formula  case  theory  mixing enthalpy ΔH_mix with respect to UO2Br and UO2Cl in the same 2D structure [meV/atom]
U4O8BrCl3  sheet  SevenNet-l3i5 (machine-learned potential)  0.227